Calculated properties

r2SCAN (CP2K, on a learned potential's structure) run on S-decorated Ru (10-11) grain boundary (interstitial site 1 + tight substitutional site) finished: specific resistance = 1.299 fΩ m²
r2SCAN (CP2K, on a learned potential's structure) run on Σ3(111) GB in Cu with Si segregated to the large-volume substitutional site and the small-volume site left vacant in a 3-fold supercell finished: specific resistance = 0.4001 fΩ m²
r2SCAN (our DFT code, on a learned potential's structure) run on Σ3 coincidence site lattice (CSL) boundary on the (111) plane of Mo finished: specific resistance = 0.7579 fΩ m²
LDA (SIESTA, unrelaxed, basis: double-ζ polarised, transmission mesh ang: 130) run on a Σ3 twist (110) grain boundary in Mo with O in hole 3 finished: specific resistance = 0.9377 fΩ m²
r2SCAN (CP2K, on a learned potential's structure) run on a Σ3(112) grain boundary in Cu finished: specific resistance = 0.1028 fΩ m²
r2SCAN (CP2K, on a learned potential's structure) run on (10-13) grain boundary in Ru with S and O substituted at the large- and small-volume sites respectively finished: specific resistance = 0.7594 fΩ m²
LDA (SIESTA, on a learned potential's structure, single-ζ) run on Σ7(123) grain boundary in Mo with substitutional S at its most open site finished: specific resistance = 0.9132 fΩ m²
LDA (SIESTA, unrelaxed, basis: double-ζ polarised, transmission mesh ang: 130) run on Cu Σ11(332) grain boundary with C at interstitial site 1 finished: specific resistance = 0.3916 fΩ m²
LDA (SIESTA, on a learned potential's structure, single-ζ) run on Σ5(310) boundary in copper modeled in a 2-fold cell with an interstitial sulfur impurity at site 1 finished: specific resistance = 0.4412 fΩ m²
LDA (SIESTA, on a learned potential's structure, single-ζ) run on Σ11(113) Ir GB co-doped with Cl at the small-volume substitutional site and H at interstitial position 1 finished: specific resistance = 0.7314 fΩ m²
LDA (SIESTA, unrelaxed, minimal basis) run on (10-11) boundary between two Ru grains finished: specific resistance = 0.2185 fΩ m²
LDA (SIESTA, unrelaxed, basis: double-ζ polarised, transmission mesh ang: 130) run on Σ5(310) boundary in a bicrystal of rhodium finished: specific resistance = 0.5322 fΩ m²
r2SCAN (CP2K, on a learned potential's structure) run on Σ3(111) CSL boundary in Cu hosting boron in interstitial void no. 1 finished: specific resistance = 0.5359 fΩ m²
LDA (SIESTA, on a learned potential's structure, basis: double-ζ polarised, mesh ang: 32, reach ang: 12, transmission mesh ang: 130) run on Σ3(112) CSL boundary in Mo hosting carbon in interstitial void no. 1 finished: specific resistance = 0.9247 fΩ m²
LDA (SIESTA, on a learned potential's structure, single-ζ) run on Σ3(112) CSL boundary in Ir hosting phosphorus in interstitial void no. 1 finished: specific resistance = 0.6071 fΩ m²
LDA (SIESTA, unrelaxed, basis: double-ζ polarised) run on 2-fold supercell of the (10-12) ruthenium grain boundary with carbon in interstice 1 and the host atom removed from the spacious site finished: specific resistance = 0.6221 fΩ m²
LDA (SIESTA, on a learned potential's structure, single-ζ) run on (10-11) grain boundary in Ru with interstitial O at site 3 finished: specific resistance = 0.5794 fΩ m²
LDA (CP2K, on a learned potential's structure) run on Σ13(134) grain boundary in Ir with substitutional Cl at the loose site finished: specific resistance = 0.8293 fΩ m²
r2SCAN (our DFT code, on a learned potential's structure) run on O-decorated Σ3(111) boundary in Ir (interstitial position 1, 2× supercell) finished: specific resistance = 0.8573 fΩ m²
LDA (CP2K, on a learned potential's structure) run on Σ3(112) grain boundary in Mo with O in hole 1 and S in hole 2 and C in hole 3, in a 3-fold cell finished: specific resistance = 1.216 fΩ m²
r2SCAN (CP2K, on a learned potential's structure) run on a Σ7(123) grain boundary in Rh with H in hole 1 and S in hole 3 and H for its roomy atom and P for its tight atom finished: specific resistance = 0.8314 fΩ m²
LDA (CP2K, on a learned potential's structure, mesh ang: 36, transmission mesh ang: 180) run on a (10-11) grain boundary in Ru with Cl for its tight atom finished: specific resistance = 0.6866 fΩ m²
LDA (CP2K, unrelaxed, basis: double-ζ polarised) run on Σ9(221) grain boundary in Rh with substitutional Cl at both the loose and tight sites finished: specific resistance = 0.6292 fΩ m²
LDA (SIESTA, on a learned potential's structure, single-ζ) run on Cu Σ11(332) grain boundary with P at interstitial site 1 finished: specific resistance = 0.3828 fΩ m²